Calculated properties

* GaO3Sc (Pm-3m, no. 221): optB88-vdW (remark: without LO-TO splitting) maximum zone-center phonon frequency (no LO-TO splitting) 776 cm⁻¹
* BrIn2P (R3m, no. 160): DFT-LDA (remark: without LO-TO splitting) maximum zone-center phonon frequency (no LO-TO splitting) 341 cm⁻¹
* Al3B8Mg (Pmmm, no. 47), +1.2% (001) biaxial strain: PET-MAD-S 1.6 (machine-learned potential) (remark: without LO-TO splitting) maximum zone-center phonon frequency (no LO-TO splitting) 883 cm⁻¹
* Na2SiO3 (sodium metasilicate) (Cmc2_1, no. 36): DFT (PBEsol) (remark: without LO-TO splitting) maximum zone-center phonon frequency (no LO-TO splitting) 998 cm⁻¹